Computed values

r²SCAN+rVV10 run on C₁₀H₆N₂O₄Se₂ [No. 14] finished: C 2p orbital occupancy per atom = 2.3, occupied C 2p band center relative to the valence band maximum = -6.11 eV, H 1s orbital occupancy per atom = 0.6, occupied H 1s band center relative to the valence band maximum = -5.77 eV, O 2p orbital occupancy per atom = 4.6, occupied O 2p band center relative to the valence band maximum = -4.35 eV